DFT results

Within r²SCAN, the (0001) face of Hf$_5$Ti$_2$Sn$_2$N$_6$ (No. 164) is found to have a vacuum work function of 5.0 eV. The (011) face of MnCo$_5$Ga$_6$ (No. 71) was studied in r²SCAN, where its vacuum work function equals 3.9 eV. Within r²SCAN, the (111) face of WGa$_4$ (No. 229) is found to have a vacuum work function of 4.4 eV. The (310) face of LaPt$_3$Se$_4$ (No. 223) was studied in LDA, where its vacuum work function equals 4.8 eV. The (110) face of Sc$_3$PdCu (No. 129) was studied in r²SCAN, where its vacuum work function equals 3.4 eV. The (001) face of Ti$_4$Re$_3$Pd (No. 123) was studied in r²SCAN, where its vacuum work function equals 3.9 eV. Within r2SCAN+rVV10, the (100) face of Cd$_3$AsTe$_2$ (No. 36) is found to have a vacuum work function of 5.6 eV. Within r²SCAN, the (213) surface of Rh2HfIn (I4/mmm) is found to have a vacuum work function of 4.2 eV. The (100) face of LaGaN (No. 129) was studied in LDA, where its vacuum work function equals 2.9 eV. Within r²SCAN, the (01$\bar{1}$3) face of HfTiW$_2$C$_4$ (No. 164) is found to have a vacuum work function of 3.7 eV. The (210) face of Ba$_2$Ga (No. 62) was studied in r2SCAN+rVV10, where its vacuum work function equals 2.5 eV. The (111) surface of La3Si2O (C2/c) was studied in r²SCAN, where its vacuum work function equals 2.4 eV. The (110) surface of SrCu9Si4 (I4/mcm) was studied in r²SCAN, where its vacuum work function equals 3.3 eV. Within r2SCAN+rVV10, the (0001) face of K$_6$YZr$_4$Se$_{10}$ (No. 166) is found to have a vacuum work function of 3.0 eV. Within GGA-PBEsol, the (10$\bar{1}$0) face of BaPd (No. 194) is found to have a vacuum work function of 1.9 eV. The (010) face of ZrCuSi (No. 62) was studied in r²SCAN, where its vacuum work function equals 4.2 eV. The (30$\bar{3}$2) face of Hf$_3$CuBe$_5$ (No. 189) was studied in r²SCAN, where its vacuum work function equals 3.9 eV. The (211) face of CsCl-type CaPd (No. 221) was studied in r²SCAN, where its vacuum work function equals 2.8 eV. Within r²SCAN, the (02-21) surface of Pt2Ge (P-3) is found to have a vacuum work function of 5.1 eV. Within GGA-PBEsol, the (10$\bar{1}$1) face of NiPt$_3$Sn$_4$ (No. 164) (no spin) is found to have a vacuum work function of 4.4 eV. Within r²SCAN, the (201) surface of TbNi2P (Pnma) (no spin) is found to have a vacuum work function of 3.4 eV. Within r2SCAN+rVV10, the (100) surface of RhBi2 (P21/c) is found to have a vacuum work function of 4.5 eV. The (110) face of ZrAl$_2$Si (No. 139) was studied in r²SCAN, where its vacuum work function equals 4.0 eV. The (110) face of AuI (No. 63) was studied in r2SCAN+rVV10, where its vacuum work function equals 5.1 eV. Within r²SCAN, the (102) face of LaPtN (No. 131) is found to have a vacuum work function of 2.9 eV. Within r²SCAN, the (201) face of BaLa$_2$BC$_2$O (No. 63) is found to have a vacuum work function of 1.7 eV. The (001) face of Sc$_4$SnSe$_3$ (No. 129) was studied in r2SCAN+rVV10, where its vacuum work function equals 4.6 eV. Within r²SCAN, the (021) face of Pd$_3$Ge (No. 62) is found to have a vacuum work function of 4.7 eV. The (10-10) surface of ScCuSb (P63mc) was studied in GGA-PBEsol, where its vacuum work function equals 3.5 eV. The (110) face of RbCa$_2$Au$_4$ (No. 71) was studied in r²SCAN, where its vacuum work function equals 2.8 eV. Within GGA-PBEsol, the (10-12) surface of Hf7N (P63/mmc) is found to have a vacuum work function of 3.9 eV. Within r²SCAN, the (203) face of MgZr$_2$N$_3$ (No. 62) is found to have a vacuum work function of 2.2 eV.